DFT results

Task: estimate the PBE result for GeMgO3 (R32).
Answer: modulus of rigidity (Hill average) 96.53 GPa, VRH-averaged elastic modulus E 243.8 GPa, single-crystal elastic constant C11 303.1 GPa, single-crystal elastic constant C12 120.9 GPa and single-crystal elastic constant C13 89.06 GPa